Computed values

According to transition-state theory on optB88-vdW//r²SCAN+rVV10, the reaction [C4H12NSi]* + RuCpEt(CO)2 → [C4H12NSi]Ru(C5H5)Et(CO)* + CO (RuCpEt(CO)2 = dicarbonyl(cyclopentadienyl)(ethyl)ruthenium) at a full inhibitor layer of bis(dimethylamino)dimethylsilane (bound by SiMe2(NMe2)2 + H* → SiC4H12N* + C2H7N; 2.1 per nm²), less one molecule per cell, on amorphous SiO2 with 4.1 OH per nm² (1.45 nm² cell, gas at 10 Pa) (remark: not checked against measurements; an unconfirmed saddle; one patch of a glass that a learned potential made; the reference layer relaxed to a lower form; the slab has a lower form; with estimated vibrations) has a log10 of the net rate per site in s⁻¹, ignoring competing reactions (150 °C) of -20.3, a log10 of the net rate per site in s⁻¹, ignoring competing reactions (250 °C) of -16.7 and a log10 of the net rate per site in s⁻¹, ignoring competing reactions (350 °C) of -14.2.
According to transition-state theory on r²SCAN+rVV10, the reaction C3H7O* + H2 → iPrOH + H* at a full inhibitor layer of isopropanol (bound by iPrOH → C3H7O* + ½ H2; 4.0 per nm²) on bare W(110) (1.48 nm² cell, gas at 10 Pa) (remark: this method missed its lab check on layers' densities and losses; a barrierless path may exist; a higher saddle may lie on the way; the loss may only thin the layer) has a log10 of the net rate per site in s⁻¹, ignoring competing reactions (150 °C) of -8.8, a log10 of the net rate per site in s⁻¹, ignoring competing reactions (250 °C) of -4.2, a log10 of the net rate per site in s⁻¹, ignoring competing reactions (350 °C) of -1.3 and a log10 of the net rate per site in s⁻¹, ignoring competing reactions (450 °C) of 0.4.
According to transition-state theory on ωB97M-V//r²SCAN+rVV10, the reaction O-H* + Hf(NMe2)4 → O-Hf(NMe2)3* + HNMe2 (Hf(NMe2)4 = tetrakis(dimethylamido)hafnium) at a full inhibitor layer of (3-aminopropyl)triethoxysilane (bound by APTES + H* → SiC7H18NO2* + C2H6O; 1.7 per nm²) on OH-terminated amorphous HfO2 (6.7 OH nm⁻²) (A = 1.19 nm², P = 10 Pa) (remark: not checked against measurements; from a constrained structure, not a true saddle; one patch of a glass that a learned potential made; the separated products may be too high; the true top may be higher; with estimated vibrations) has a log10 of the net rate per site in s⁻¹, ignoring competing reactions (150 °C) of -11.5, a log10 of the net rate per site in s⁻¹, ignoring competing reactions (250 °C) of -10.3 and a log10 of the net rate per site in s⁻¹, ignoring competing reactions (350 °C) of -9.5.
At the transition-state theory on optB88-vdW//r²SCAN+rVV10 level, the reaction Ru(tmm)(CO)3 → Ru(tmm)(CO)2* + CO* (Ru(tmm)(CO)3 = tricarbonyl(trimethylenemethane)ruthenium) at a full inhibitor layer of imidazole (bound by imidazole → C3H3N2* + ½ H2; 4.4 per nm²) on clean Ru(0001) (A = 1.57 nm², P = 10 Pa) (remark: not checked against measurements; a spectator ligand has slipped on or left its metal; the inhibitors move aside, over an unknown barrier; with estimated vibrations) shows a log10 of the net rate per site in s⁻¹, ignoring competing reactions (150 °C) of -20.3, a log10 of the net rate per site in s⁻¹, ignoring competing reactions (250 °C) of -16.7 and a log10 of the net rate per site in s⁻¹, ignoring competing reactions (350 °C) of -14.2.